DFT results

r2SCAN with spin-orbit coupling in second variation gives FeNi<sub>2</sub> (Cmmm) a r2SCAN orbital moment on the atom with the largest magnetic moment of 0.044 μB.

r2SCAN with spin-orbit coupling in second variation gives Fe<sub>4</sub>CoPd<sub>6</sub>Pt<sub>7</sub> (Amm2) a r2SCAN orbital moment on the atom with the largest magnetic moment of 0.062 μB.

r2SCAN with spin-orbit coupling in second variation predicts that ThFe<sub>2</sub> (P6<sub>3</sub>/mmc) has a r2SCAN orbital moment on the atom with the largest magnetic moment of 0.011 μB.

r2SCAN with spin-orbit coupling in second variation gives Mn2GaBi (P4/nmm) a r2SCAN orbital moment on the atom with the largest magnetic moment of 0.022 μB.

r2SCAN with spin-orbit coupling in second variation gives Mn2IrGa (I-4m2) a r2SCAN orbital moment on the atom with the largest magnetic moment of 0.038 μB.

r2SCAN with spin-orbit coupling in second variation gives Hf<sub>2</sub>FeAl<sub>3</sub> (Pmna) a r2SCAN orbital moment on the atom with the largest magnetic moment of 0.074 μB.

r2SCAN with spin-orbit coupling in second variation gives MgMnCo<sub>3</sub>Ge (P6<sub>3</sub>mc) a r2SCAN orbital moment on the atom with the largest magnetic moment of 0.009 μB.

r2SCAN with spin-orbit coupling in second variation gives CrTe (P4/nmm) a r2SCAN orbital moment on the atom with the largest magnetic moment of 0.009 μB.

r2SCAN with spin-orbit coupling in second variation gives Cr<sub>3</sub>PoTe<sub>3</sub> (Cm) a r2SCAN orbital moment on the atom with the largest magnetic moment of 0.019 μB.

r2SCAN with spin-orbit coupling in second variation gives MnAu (P4/mmm) a r2SCAN orbital moment on the atom with the largest magnetic moment of -0.011 μB.

r2SCAN with spin-orbit coupling in second variation predicts that CrGeI<sub>4</sub> (P2/m) (remark: hardly tested for such a crystal) has a r2SCAN orbital moment on the atom with the largest magnetic moment of 0.021 μB.

r2SCAN with spin-orbit coupling in second variation gives Fe4Os (I4/mmm) a r2SCAN orbital moment on the atom with the largest magnetic moment of 0.090 μB.

r2SCAN with spin-orbit coupling in second variation gives CeY<sub>2</sub>Fe<sub>9</sub> (R-3m) a r2SCAN orbital moment on the atom with the largest magnetic moment of 0.027 μB.

r2SCAN with spin-orbit coupling in second variation predicts that Fe<sub>7</sub>RuO<sub>12</sub> (P1) (remark: hardly tested for such a crystal) has a r2SCAN orbital moment on the atom with the largest magnetic moment of 0.018 μB.

r2SCAN with spin-orbit coupling in second variation gives Co<sub>3</sub>Pt<sub>4</sub>Sb (P4/mmm) a r2SCAN orbital moment on the atom with the largest magnetic moment of 0.042 μB.

r2SCAN with spin-orbit coupling in second variation predicts that Mn3Fe2Ir2Ga (P-4m2) has a r2SCAN orbital moment on the atom with the largest magnetic moment of 0.032 μB.

r2SCAN with spin-orbit coupling in second variation predicts that WFeB (Pnma) has a r2SCAN orbital moment on the atom with the largest magnetic moment of 0.111 μB.

r2SCAN with spin-orbit coupling in second variation predicts that MnFeO<sub>3</sub> (Cc) (remark: hardly tested for such a crystal) has a r2SCAN orbital moment on the atom with the largest magnetic moment of 0.015 μB.

r2SCAN with spin-orbit coupling in second variation gives Mn7Ir4Ga (I-4m2) a r2SCAN orbital moment on the atom with the largest magnetic moment of 0.020 μB.

r2SCAN with spin-orbit coupling in second variation gives MnCr<sub>2</sub>VTe<sub>6</sub> (P-31m) a r2SCAN orbital moment on the atom with the largest magnetic moment of 0.040 μB.

r2SCAN with spin-orbit coupling in second variation gives LuFe<sub>3</sub> (R-3m) a r2SCAN orbital moment on the atom with the largest magnetic moment of 0.031 μB.

r2SCAN with spin-orbit coupling in second variation gives Mn<sub>2</sub>BiSb (Pnma) a r2SCAN orbital moment on the atom with the largest magnetic moment of 0.041 μB.

r2SCAN with spin-orbit coupling in second variation predicts that MnFe<sub>2</sub>CoPt<sub>4</sub> (P4/mmm) has a r2SCAN orbital moment on the atom with the largest magnetic moment of 0.031 μB.

r2SCAN with spin-orbit coupling in second variation predicts that eta-Mn3N2 (I4/mmm) has a r2SCAN orbital moment on the atom with the largest magnetic moment of -0.004 μB.

r2SCAN with spin-orbit coupling in second variation gives Fe<sub>8</sub>NiPt<sub>7</sub> (P4/mmm) a r2SCAN orbital moment on the atom with the largest magnetic moment of 0.059 μB.

r2SCAN with spin-orbit coupling in second variation predicts that W<sub>2</sub>Fe<sub>3</sub>Ge (P6<sub>3</sub>/mmc) has a r2SCAN orbital moment on the atom with the largest magnetic moment of 0.109 μB.

r2SCAN with spin-orbit coupling in second variation gives Mn3Os3Ga2 (P-4m2) a r2SCAN orbital moment on the atom with the largest magnetic moment of 0.034 μB.

r2SCAN with spin-orbit coupling in second variation gives TaFe<sub>3</sub> (P4/mmm) a r2SCAN orbital moment on the atom with the largest magnetic moment of 0.060 μB.

r2SCAN with spin-orbit coupling in second variation predicts that Mn<sub>4</sub>AsPo<sub>3</sub> (P-6m2) has a r2SCAN orbital moment on the atom with the largest magnetic moment of 0.078 μB.

r2SCAN with spin-orbit coupling in second variation predicts that Mn<sub>11</sub>Pb<sub>2</sub>As<sub>6</sub> (P4mm) has a r2SCAN orbital moment on the atom with the largest magnetic moment of -0.003 μB.

r2SCAN with spin-orbit coupling in second variation predicts that FeCo3 (P4/mmm) has a r2SCAN orbital moment on the atom with the largest magnetic moment of 0.045 μB.

r2SCAN with spin-orbit coupling in second variation predicts that allabogdanite (diiron phosphide) has a r2SCAN orbital moment on the atom with the largest magnetic moment of 0.050 μB.